formula & space group & case & method & remark & result \\
\hline
ordered Hf$_{0.5}$Zr$_{0.5}$C (11$\bar{2}$0) surface & R$\bar{3}$m & 8.3 Å film & PBE & - & E$_{vac}$ − E$_{F}$ 3.62 eV \\
GePbSi$_{2}$C$_{3}$Sn & Cm & - & PBE+D3 & - & calculated electronic band gap 0.00 eV \\
CoNiB$_{2}$ & Pmn2$_{1}$ & - & LDA & doubtful: it includes the strain energy of another functional's geometry & E$_{f}$ -0.38 eV/atom \\
ordered Ga$_{0.5}$Al$_{0.5}$N & Pmn2$_{1}$ & substitutional Si impurity at the Ga site, 1 in 8 & LDA & doubtful: it includes the strain energy of another functional's geometry & substitution energy 0.63 eV \\